Computed values

Compound; Case; Method; Remark; Result
methylated amorphous SiO2 (a model of SiOCH), with 2.8 Si-CH3 and 1.4 OH per nm²; "reaction Ru(tmm)(CO)3 → Ru(tmm)(CO)2* + CO (Ru(tmm)(CO)3 = tricarbonyl(trimethylenemethane)ruthenium) at a full inhibitor layer of (3-aminopropyl)triethoxysilane (bound by APTES + H* → SiC7H18NO2* + C2H6O; 0.7 per nm²), 1.45 nm² cell"; r2SCAN+rVV10; "not checked against measurements; one patch of a glass that a learned potential made; the slab may have a lower form"; "transition-state energy relative to the separated reactants 1.30 eV; activation energy from the adsorbed state 1.95 eV; change in transition-state energy due to the inhibitor (inhibited − uninhibited, most favorable site on each) 0.10 eV; final-state energy with products adsorbed, relative to reactants at infinite separation 1.22 eV; E(separated products) − E(separated reactants) 1.44 eV"
clean (111) surface of copper; "reaction NiCp2 → C10H9Ni* + H* (by C-H scission; NiCp2 = bis(cyclopentadienyl)nickel) at a full inhibitor layer of aniline (bound by aniline → C6H6N* + ½ H2; 5.4 per nm²), A = 1.48 nm² per cell"; r2SCAN+rVV10; "not checked against measurements; a surface atom is drawn up, over an unknown barrier; from a constrained structure, not a true saddle; its electronic state is in doubt"; "transition-state energy relative to the separated reactants 2.63 eV; activation energy from the adsorbed state 3.04 eV; change in transition-state energy due to the inhibitor (inhibited − uninhibited, most favorable site on each) 2.62 eV"
amorphous Al2O3 with 7.2 OH/nm²; reaction O-H* + RuO4 → O-RuO3(OH)*, A = 1.11 nm² per cell; r2SCAN+rVV10; "this method missed its lab check on barriers; one patch of a glass that a learned potential made; the slab has a lower form"; transition-state energy relative to the separated reactants 0.65 eV
bare cubic TaN(100), distorted; butanal adsorbed, 1.54 nm² cell; transition-state theory on optB88-vdW//r2SCAN+rVV10; "not checked against measurements; a bond of the adsorbed molecule is much longer than in the gas; its electronic state is in doubt; the ideal slab's distortion is peculiar to this cell"; "Arrhenius activation energy Ea,des for desorption of the intact molecule, T = 250 °C 2.54 eV; log10 of the molecular desorption rate constant in s⁻¹ at 150 °C -10.9; log10 of the molecular desorption rate constant in s⁻¹ at 250 °C -5.1; log10 of the molecular desorption rate constant in s⁻¹ at 350 °C -1.2; log10 of the molecular desorption rate constant in s⁻¹ at 450 °C 1.7"
clean (100)-oriented TiN surface; "reaction RuO4 → RuO3* + O* at a full inhibitor layer of (dimethylamino)dimethyl(octyl)silane (bound by SiMe2(nOct)(NMe2) → SiC12H28N* + ½ H2; 1.1 per nm²), less one molecule per cell,, cell footprint 1.78 nm², gas pressure set to 10 Pa"; transition-state theory on rev-vdW-DF2//r2SCAN+rVV10; "not checked against measurements; from a constrained structure, not a true saddle; its electronic state is in doubt; no saddle was found; with estimated vibrations"; log10 of the reaction probability at 250 °C 0.0
amorphous TiO2 with 4.1 OH per nm², carrying the product of O-H* + Mo(cht)(CO)3 → O-Mo(CO)3(cht·H)*; H2 adsorbed, 1.46 nm² cell; ωB97M-V//r2SCAN+rVV10; "not checked against measurements; one patch of a glass that a learned potential made"; adsorption energy of the intact molecule, negative when bound -0.14 eV
(0001) face of beta-Si3N4 carrying 6.0 silicon-hydrogen bonds and 6.0 NH groups per square nanometre; bis(cyclopentadienyl)ruthenium adsorbed, A = 1.50 nm² per cell; transition-state theory on optB88-vdW//r2SCAN+rVV10; not checked against measurements; "Arrhenius activation energy Ea,des for desorption of the intact molecule, T = 250 °C 0.62 eV; log10 of the molecular desorption rate constant in s⁻¹ at 150 °C 9.3; log10 of the molecular desorption rate constant in s⁻¹ at 250 °C 10.7; log10 of the molecular desorption rate constant in s⁻¹ at 350 °C 11.6; log10 of the molecular desorption rate constant in s⁻¹ at 450 °C 12.3"
bare tetragonal W2N(001) (β-Mo2N structure type); reaction MoCl5 → MoCl3* + Cl* + Cl* (in which further bonds part too), A = 1.46 nm² per cell; rev-vdW-DF2//r2SCAN+rVV10; "not checked against measurements; its electronic state is in doubt; other bonds change too; the slab has a lower form"; ΔEr for forming the adsorbed products from the non-interacting reactants, with the surface annealed -7.48 eV
amorphous Ta2O5 with 4.7 OH per nm², carrying the product of O-H* + Ru(EtCp)(dmpd) → O-Ru(EtCp)* + Hdmpd; reaction Ru(EtCp)* + H2 → RuH* + EtCpH, 1.27 nm² cell; r2SCAN+rVV10; "not checked against measurements; a structure isn't fully relaxed; one patch of a glass that a learned potential made; the precursor's own reaction is doubtful; the slab has a lower form"; E(separated products) − E(separated reactants) 4.11 eV
(2×1) oxygen-covered Mo(110) surface (½ ML in threefold sites); "reaction Hf(NEtMe)4 → C12H31HfN4* + H* (by C-H scission, on the surface's metal atoms; Hf(NEtMe)4 = tetrakis(ethylmethylamido)hafnium), A = 1.12 nm² per cell"; RPBE//r2SCAN+rVV10; "not checked against measurements; other bonds change too"; final-state energy with products adsorbed, relative to reactants at infinite separation 1.38 eV
clean (001) surface of C54-TiSi2; (benzene)(1,3-cyclohexadiene)ruthenium adsorbed, A = 1.57 nm² per cell; transition-state theory on r2SCAN+rVV10; "not checked against measurements; the adsorbed molecule has a nearly broken bond; the slab has a lower form"; "Arrhenius activation energy Ea,des for desorption of the intact molecule, T = 250 °C 3.16 eV; log10 of the prefactor of molecular desorption in s⁻¹ at 250 °C 19.1; log10 of the molecular desorption rate constant in s⁻¹ at 150 °C -18.6; log10 of the molecular desorption rate constant in s⁻¹ at 250 °C -11.4; log10 of the molecular desorption rate constant in s⁻¹ at 350 °C -6.5; log10 of the molecular desorption rate constant in s⁻¹ at 450 °C -3.0"
wurtzite CoO(0001) with 5.7 bridging OH per nm² (a model of cobalt's native oxide); "HfCl4 adsorbed on a full inhibitor layer of (dimethylamino)trimethylsilane (bound by SiMe3(NMe2) + H* → SiC3H9* + C2H7N; 2.8 per nm²), less one molecule per cell,, 1.40 nm² cell"; r2SCAN+rVV10; not checked against measurements; adsorption energy of the intact molecule, negative when bound -3.30 eV
clean (0001) surface of ruthenium; "reaction HfCp(NMe2)3 → Hf(C5H5)(NMe2)2* + NMe2* (HfCp(NMe2)3 = (cyclopentadienyl)tris(dimethylamido)hafnium) at a full inhibitor layer of butyl(dimethylamino)dimethylsilane (bound by SiMe2(nBu)(NMe2) → SiC8H20N* + ½ H2; 1.9 per nm²), A = 1.57 nm² per cell"; r2SCAN+rVV10; the inhibitors move aside, over an unknown barrier; "Bader charge on the reacting Ru atom in the transition state 0.16 e; Bader charge on the reacting Hf atom in the transition state 2.24 e; Bader charge on the reacting N atom in the transition state -1.09 e"
wurtzite-phase ZnO(0001) hydroxylated to a coverage of 5.6 bridge-bonded OH per nm²; "HfCl4 adsorbed on a full inhibitor layer of (dimethylamino)trimethylsilane (bound by SiMe3(NMe2) + H* → SiC3H9* + C2H7N; 2.8 per nm²), less one molecule per cell,, A = 1.44 nm² per cell"; r2SCAN+rVV10; "not checked against measurements; includes a rearrangement of the surface; the polar slab has an unscreened field"; adsorption energy of the intact molecule, negative when bound -3.58 eV
clean (111) surface of platinum; "reaction C5H4N* + H2 → pyridine + H* at a full inhibitor layer of pyridine (bound by pyridine → C5H4N* + ½ H2; 4.2 per nm²), A = 1.67 nm² per cell"; rev-vdW-DF2//r2SCAN+rVV10; r2SCAN+rVV10 missed its lab check on layers' densities and losses; "activation energy from the adsorbed state 0.44 eV; transition-state energy relative to the separated reactants 0.39 eV; maximum activation energy from any minimum along the reaction path 0.53 eV; final-state energy with products adsorbed, relative to reactants at infinite separation -0.29 eV; E(separated products) − E(separated reactants) 0.63 eV; net reaction energy with reactants and products at infinite separation and the surface annealed 0.54 eV"
clean (110) surface of tungsten; "reaction HfCp2Cl2 → C10H9Cl2Hf* + H* (by C-H scission; HfCp2Cl2 = dichlorobis(cyclopentadienyl)hafnium) at a full inhibitor layer of aniline (bound by aniline → C6H6N* + ½ H2; 2.7 per nm²), less one molecule per cell,, cell footprint 1.48 nm², gas pressure set to 10 Pa"; transition-state theory on rev-vdW-DF2//r2SCAN+rVV10; "not checked against measurements; with estimated vibrations"; "Arrhenius Ea of the reaction from the adsorbed state at 250 °C 0.60 eV; log10(k/s⁻¹) from the adsorbed state at 250 °C 7.4; base-10 logarithm of the reverse rate coefficient in s⁻¹ at 250 °C 4.8; log10 of the reaction probability at 250 °C -0.1"